DFT results

crystal; case; theory; remark; result
amorphous In-Ga-O with In:Ga = 2:1; "O atom (bonded to 3 In and 1 Ga; to 3 In without the defect; 3.44 Å from the defect) at an O vacancy (charge 0; the missing O was bonded to 2 In and 2 Ga; nearest metals In at 1.7 Å, Ga at 1.7 Å, In at 2.1 Å, Ga at 2.9 Å and Ga at 3.6 Å)"; HSE06 on r2SCAN geometries; "such values missed their lab check; a learned potential made the glass; includes a lasting rearrangement of the glass"; quadrupole coupling C_Q of ¹⁷O 3.98 MHz
amorphous multicomponent oxide with In, Ga and Zn cations in a mole ratio of 3:1:1; O atom (bonded to 3 In and 1 Ga at 2.05 to 2.32 Å), non-defective cell, melt-quench realization 5; r2SCAN meta-GGA; "such values missed their lab check; a learned potential made the glass; the sign means little, as η is near 1"; "quadrupole coupling C_Q of ¹⁷O 2.74 MHz; field-gradient asymmetry η 0.91"
amorphous multicomponent oxide with In, Ga and Zn cations in a mole ratio of 1:4:1; "O atom (bonded to 1 In, 2 Ga and 1 Zn; 3.32 Å from the defect) at an O vacancy holding one H (charge -1; as H on metal; the missing O was bonded to 1 In and 2 Ga; nearest metals In at 1.7 Å, Ga at 1.9 Å, Ga at 1.9 Å, Ga at 3.2 Å and Ga at 3.6 Å)"; LAK on r2SCAN geometries; "such values missed their lab check; a learned potential made the glass; metals trap two of the electrons, and in HSE06 such forms are almost never as stable as charge +1"; quadrupole coupling C_Q of ¹⁷O -3.18 MHz
amorphous Ga-Zn oxide (Ga:Zn = 2:1); "O atom (bonded to 2 Ga and 1 Zn; 3.85 Å from the defect) at an O vacancy (charge +2; the missing O was bonded to 2 Ga and 1 Zn; nearest metals Ga at 1.9 Å, Ga at 2.2 Å, Zn at 2.5 Å, Ga at 3.4 Å and Ga at 3.5 Å)"; r2SCAN meta-GGA; "such values missed their lab check; a learned potential made the glass"; "quadrupole coupling C_Q of ¹⁷O 5.18 MHz; field-gradient asymmetry η 0.70"
amorphous In-Ga-O with In:Ga = 3:1; "O atom (bonded to 3 In and 1 Ga; 3.02 Å from the defect) at an O vacancy holding one H (charge -1; as H on metal; the missing O was bonded to 3 In and 1 Ga; nearest metals In at 2.1 Å, In at 2.2 Å, Ga at 2.5 Å, In at 2.7 Å and In at 3.6 Å)"; HSE06 on r2SCAN geometries; "such values missed their lab check; a learned potential made the glass; it may ionize in a larger cell; metals trap two of the electrons, and in HSE06 such forms are almost never as stable as charge +1"; quadrupole coupling C_Q of ¹⁷O 2.82 MHz
amorphous In-Ga-O with In:Ga = 1:1; O atom (bonded to 2 In and 1 Ga at 1.83 to 2.17 Å), non-defective cell, melt-quench realization 7; HSE06 on r2SCAN geometries; "such values missed their lab check; a learned potential made the glass; the sign means little, as η is near 1"; quadrupole coupling C_Q of ¹⁷O 4.71 MHz
amorphous In-Ga-O with In:Ga = 1:5; "O atom (bonded to 1 In and 3 Ga; to 1 In and 2 Ga without the defect; 3.06 Å from the defect) at an O vacancy (charge +2; the missing O was bonded to 3 Ga; nearest metals Ga at 1.9 Å, Ga at 2.2 Å, Ga at 2.8 Å, Ga at 3.0 Å and Ga at 3.3 Å)"; HSE06 on r2SCAN geometries; "such values missed their lab check; a learned potential made the glass; includes a lasting rearrangement of the glass"; quadrupole coupling C_Q of ¹⁷O -2.22 MHz
amorphous multicomponent oxide with In, Ga and Zn cations in a mole ratio of 2:1:2; O atom (bonded to 3 In and 1 Zn at 1.96 to 2.50 Å), non-defective cell, melt-quench realization 7; r2SCAN meta-GGA; "such values missed their lab check; a learned potential made the glass; the sign means little, as η is near 1"; "quadrupole coupling C_Q of ¹⁷O -1.20 MHz; field-gradient asymmetry η 0.93"
amorphous In-Ga-Zn oxide (In:Ga:Zn = 1:2:1); O atom (bonded to 2 In and 1 Zn at 1.91 to 2.07 Å), defect-free, quenched sample 6; r2SCAN meta-GGA; "such values missed their lab check; a learned potential made the glass"; "quadrupole coupling C_Q of ¹⁷O 4.13 MHz; field-gradient asymmetry η 0.50"
amorphous In2O3 (a-In2O3); O atom (bonded to 4 In at 2.10 to 2.26 Å), non-defective cell, melt-quench realization 5; r2SCAN meta-GGA; "such values missed their lab check; a learned potential made the glass"; "quadrupole coupling C_Q of ¹⁷O -1.20 MHz; field-gradient asymmetry η 0.62"
amorphous multicomponent oxide with In, Ga and Zn cations in a mole ratio of 3:1:2; "O atom (of a hydroxyl; neighbours Zn at 1.92 Å (which has 4 O), Zn at 2.03 Å (5 O), Zn at 2.15 Å (4 O); H at 0.973 Å; 0.97 Å from the defect) at interstitial H (charge +1; as a hydroxyl; nearest metals Zn at 2.4 Å, Zn at 2.5 Å, Zn at 2.7 Å, Zn at 2.8 Å and Ga at 3.1 Å)"; LAK on r2SCAN geometries; "such values missed their lab check; a learned potential made the glass"; "quadrupole coupling C_Q of ¹⁷O -5.99 MHz; field-gradient asymmetry η 0.65"
amorphous Ga-Zn-O with Ga:Zn = 1:5; O atom (bonded to 4 Zn at 1.97 to 2.09 Å), non-defective cell, melt-quench realization 3; HSE06 on r2SCAN geometries; "such values missed their lab check; a learned potential made the glass"; quadrupole coupling C_Q of ¹⁷O 2.46 MHz
amorphous Ga-Zn-O with Ga:Zn = 5:1; "O atom (bonded to 3 Ga; 2.62 Å from the defect) at an O vacancy with one H 2.0 Å away (charge -1; as H on metal; the missing O was bonded to 3 Ga; the metals nearest to the vacant site are Ga at 1.2 Å, Ga at 1.5 Å, Ga at 2.9 Å, Ga at 3.3 Å and Ga at 3.5 Å)"; HSE06 on r2SCAN geometries; "such values missed their lab check; a learned potential made the glass; metals trap two of the electrons; includes a lasting rearrangement of the glass"; quadrupole coupling C_Q of ¹⁷O 5.45 MHz
amorphous In-Ga-O with In:Ga = 1:2; O atom (bonded to 2 In and 2 Ga at 1.85 to 2.25 Å), non-defective cell, melt-quench realization 4; HSE06 on r2SCAN geometries; "such values missed their lab check; a learned potential made the glass"; quadrupole coupling C_Q of ¹⁷O 2.17 MHz
amorphous In-Zn oxide (In:Zn = 1:2); O atom (bonded to 1 In and 3 Zn at 1.97 to 2.15 Å), defect-free, quenched sample 5; HSE06 on r2SCAN geometries; "such values missed their lab check; a learned potential made the glass"; quadrupole coupling C_Q of ¹⁷O 2.13 MHz
amorphous InGaZnO4 (cooled at 3 K/ps); "O atom (bonded to 2 In, 1 Ga and 1 Zn; to 1 In, 1 Ga and 1 Zn without the defect; 3.04 Å from the defect) at an O vacancy with one H 3.6 Å away (charge -1; as H on metal; the missing O was bonded to 2 In and 1 Zn; the metals nearest to the vacant site are Zn at 1.4 Å, Ga at 1.5 Å, In at 2.4 Å, Zn at 2.9 Å and Zn at 3.5 Å)"; LAK on r2SCAN geometries; "such values missed their lab check; a learned potential made the glass; metals trap two of the electrons, and in HSE06 such forms are almost never as stable as charge +1; the sign means little, as η is near 1"; quadrupole coupling C_Q of ¹⁷O -3.21 MHz
amorphous Ga-Zn-O with Ga:Zn = 1:1; "O atom (bonded to 2 Ga and 1 Zn; 3.98 Å from the defect) at interstitial H (charge +1; as a hydroxyl; nearest metals Ga at 2.4 Å, Ga at 2.5 Å, Zn at 2.8 Å, Zn at 2.8 Å and Ga at 3.0 Å)"; LAK on r2SCAN geometries; "such values missed their lab check; a learned potential made the glass"; quadrupole coupling C_Q of ¹⁷O 4.78 MHz
amorphous multicomponent oxide with In, Ga and Zn cations in a mole ratio of 5:1:6; "O atom (bonded to 3 In and 1 Zn; 3.95 Å from the defect) at an O vacancy holding two H (charge +2; as one H on metal and a hydroxyl; the missing O was bonded to 4 Zn; nearest metals Zn at 1.9 Å, Zn at 1.9 Å, Zn at 2.0 Å, Zn at 2.0 Å and Ga at 3.6 Å)"; LAK on r2SCAN geometries; "such values missed their lab check; a learned potential made the glass"; quadrupole coupling C_Q of ¹⁷O 1.79 MHz
amorphous multicomponent oxide with In, Ga and Zn cations in a mole ratio of 3:2:1; O atom (bonded to 1 In, 2 Ga and 1 Zn at 1.99 to 2.09 Å), non-defective cell, melt-quench realization 8; HSE06 on r2SCAN geometries; "such values missed their lab check; a learned potential made the glass"; quadrupole coupling C_Q of ¹⁷O -2.36 MHz
amorphous Ga2O3 (a-Ga2O3); O atom (bonded to 3 Ga at 1.90 to 1.93 Å), non-defective cell, melt-quench realization 6; r2SCAN meta-GGA; "such values missed their lab check; a learned potential made the glass"; "quadrupole coupling C_Q of ¹⁷O 4.78 MHz; field-gradient asymmetry η 0.59"
amorphous In-Zn-O with In:Zn = 2:1; "O atom (bonded to 3 In; to 4 In without the defect; 2.35 Å from the defect) at an O vacancy (charge +2; the missing O was bonded to 3 In and 1 Zn; nearest metals In at 2.3 Å, In at 2.5 Å, In at 2.6 Å, In at 2.8 Å and Zn at 2.9 Å)"; HSE06 on r2SCAN geometries; "such values missed their lab check; a learned potential made the glass; includes a lasting rearrangement of the glass"; quadrupole coupling C_Q of ¹⁷O 6.88 MHz
amorphous In-Ga-Zn oxide (In:Ga:Zn = 5:1:3); "O atom (bonded to 3 In and 1 Zn; to 4 In without the defect; 2.65 Å from the defect) at an O vacancy holding one H (charge -1; as H on metal; the missing O was bonded to 2 In and 2 Zn; nearest metals Zn at 1.7 Å, Zn at 2.0 Å, In at 2.3 Å, In at 2.4 Å and Ga at 3.5 Å)"; r2SCAN meta-GGA; "such values missed their lab check; a learned potential made the glass; it may ionize in a larger cell; metals trap two of the electrons, and in HSE06 such forms are almost never as stable as charge +1"; "quadrupole coupling C_Q of ¹⁷O -3.18 MHz; field-gradient asymmetry η 0.58"
amorphous Ga-Zn oxide (Ga:Zn = 1:2); "O atom (bonded to 1 Ga and 3 Zn; 3.55 Å from the defect) at interstitial H (charge -1; as a hydroxyl; nearest metals Zn at 2.5 Å, Ga at 2.5 Å, Zn at 2.6 Å, Ga at 2.7 Å and Zn at 2.8 Å)"; HSE06 on r2SCAN geometries; "such values missed their lab check; a learned potential made the glass; it may ionize in a larger cell; metals trap two of the electrons, and in HSE06 such forms are almost never as stable as charge +1"; quadrupole coupling C_Q of ¹⁷O -1.85 MHz
amorphous In-Zn oxide (In:Zn = 1:5); "O atom (bonded to 2 In and 2 Zn; 3.73 Å from the defect) at interstitial H (charge -1; as a hydroxyl; nearest metals Zn at 2.4 Å, Zn at 2.4 Å, Zn at 2.5 Å, Zn at 2.6 Å and Zn at 2.6 Å)"; r2SCAN meta-GGA; "such values missed their lab check; a learned potential made the glass; it may ionize in a larger cell; metals trap two of the electrons, and in HSE06 such forms are almost never as stable as charge +1; includes a lasting rearrangement of the glass"; "quadrupole coupling C_Q of ¹⁷O 2.82 MHz; field-gradient asymmetry η 0.58"